Formula & Symmetry & Method & Remark & Energy of mixing from Ta2Nb and Ta2Zr in the I4/mmm structure [meV/atom] \\
\hline
Ta4ZrNb & P2/m & SG4 & doubtful: it includes the strain energy of another functional's geometry & 27.23 \\